DFT results

## TaW3Ni2 (space group Fmm2)
PBEsol results
theoretical band gap: 0.00 eV